First-principles data

Crystal & Symmetry & System & Method & Remark & Result & experiment \\
\hline
YOBr & P4/nmm, no. 129 & - & DFT (LDA) & - & mean electronic relative permittivity 4.158; long-wavelength refractive index (mean over directions) 2.039; birefringence (extraordinary less ordinary index) -0.194 & - \\
θ-Al$_2$O$_3$ & - & +2% equibiaxial strain in (001) & r2SCAN+D4 & - & mean electronic relative permittivity 2.985; long-wavelength refractive index (mean over directions) 1.728 & unstrained Al2O3 (phase not stated): electronic permittivity 3.1 (square of refractive index); unstrained Al2O3 (sapphire, R-3c): refractive index 1.76 (birefringent) \\
BaCa8AsP5 & P1 & - & DFT-r2SCAN & - & mean electronic relative permittivity 6.360; long-wavelength refractive index (mean over directions) 2.522 & - \\
RbLiSnCl6 & P312 & at 4 GPa & r2SCAN+D3(BJ) & - & mean electronic relative permittivity 2.925; long-wavelength refractive index (mean over directions) 1.710; birefringence (extraordinary less ordinary index) -0.044 & - \\
InGaSTe$_2$ & Cc, no. 9 & -0.5% equibiaxial strain in (001) & DFT-PBEsol & doubtful & mean electronic relative permittivity 9.023; long-wavelength refractive index (mean over directions) 3.004 & - \\
Cs$_3$RbN$_6$Br$_2$ & P4, no. 75 & - & r2SCAN+D3(BJ) & - & mean electronic relative permittivity 2.672; long-wavelength refractive index (mean over directions) 1.635; birefringence (extraordinary less ordinary index) -0.098 & - \\
K$_2$TiCl$_2$I$_4$ & C2/m, no. 12 & - & DFT-r2SCAN & doubtful & mean electronic relative permittivity 4.417; long-wavelength refractive index (mean over directions) 2.102 & - \\
InGaZnO$_4$ & R3m, no. 160 & [11$\bar{2}$0] axis strained by -4.5%, remaining dimensions unchanged & DFT-PBEsol & doubtful & mean electronic relative permittivity 4.476; long-wavelength refractive index (mean over directions) 2.116 & unstrained InGaZnO4 (phase not stated): electronic permittivity 3.6 \\
K$_2$CaIBr$_3$ & Cm, no. 8 & - & DFT-r2SCAN & - & mean electronic relative permittivity 2.887; long-wavelength refractive index (mean over directions) 1.699 & - \\
Ba$_4$P$_2$FBr & P2/m, no. 10 & - & DFT-PBEsol & doubtful & mean electronic relative permittivity 6.208; long-wavelength refractive index (mean over directions) 2.492 & - \\
Sr$_2$CaF$_6$ & Immm, no. 71 & - & DFT-PBEsol & - & mean electronic relative permittivity 2.302; long-wavelength refractive index (mean over directions) 1.517 & - \\
Sr$_2$Au$_2$AsPO$_8$ & Amm2, no. 38 & - & DFT-PBEsol & - & mean electronic relative permittivity 4.079; long-wavelength refractive index (mean over directions) 2.020 & - \\
Be$_4$Se$_3$O & P$\bar{4}$3m, no. 215 & - & DFT (LDA) & - & mean electronic relative permittivity 6.196; long-wavelength refractive index (mean over directions) 2.489; birefringence (extraordinary less ordinary index) 0.000 & - \\
monoclinic Mg2BeHgZn2Te6 & C2, No. 5 & - & DFT-r2SCAN & - & mean electronic relative permittivity 7.237; long-wavelength refractive index (mean over directions) 2.690 & - \\
MgAg2GeS4 & I-4 & - & DFT-PBEsol & doubtful & mean electronic relative permittivity 6.988; long-wavelength refractive index (mean over directions) 2.643 & - \\
Lu$_2$C$_3$N$_6$ & R$\bar{3}$c, no. 167 & - & SG4 & - & mean electronic relative permittivity 3.873; long-wavelength refractive index (mean over directions) 1.968; birefringence (extraordinary less ordinary index) 0.603 & - \\
Ag$_3$SeF & R3, no. 146 & with the lattice vectors of Ag$_3$SF & DFT-PBEsol & doubtful & mean electronic relative permittivity 10.01; long-wavelength refractive index (mean over directions) 3.164 & - \\
tetragonal zircon BiVO4 & I41/amd & - & DFT-r2SCAN & - & mean electronic relative permittivity 5.332; long-wavelength refractive index (mean over directions) 2.309; birefringence (extraordinary less ordinary index) 0.320 & BiVO4 (phase not stated): refractive index 2.45 (single crystal, at 670 nm, mean refractive index) \\
ScAl4P5 & I-4 & - & DFT-PBEsol & - & mean electronic relative permittivity 8.870; long-wavelength refractive index (mean over directions) 2.978 & - \\
BiNbO$_4$ & C2/c, no. 15 & - & DFT-r2SCAN & - & mean electronic relative permittivity 6.145; long-wavelength refractive index (mean over directions) 2.479 & - \\
Li$_2$LaScTe$_4$ & P2/m, no. 10 & - & DFT-PBEsol & doubtful & mean electronic relative permittivity 9.944; long-wavelength refractive index (mean over directions) 3.153 & - \\
Sr$_4$ZrPb$_3$O$_{12}$ & P$\bar{1}$, no. 2 & - & DFT-PBEsol & - & mean electronic relative permittivity 5.708; long-wavelength refractive index (mean over directions) 2.389 & - \\
Li$_2$AuCl & Fm$\bar{3}$m, no. 225 & - & DFT-PBEsol & doubtful & mean electronic relative permittivity 9.415; long-wavelength refractive index (mean over directions) 3.068 & - \\
In$_2$GaAlSbP$_3$ & P1, no. 1 & - & DFT-PBEsol & doubtful & mean electronic relative permittivity 11.95; long-wavelength refractive index (mean over directions) 3.457 & - \\